At the HSE06 level, Ca4YScTe6 [C2/m, No. 12] shows a V/N of 30.1 Å³/atom.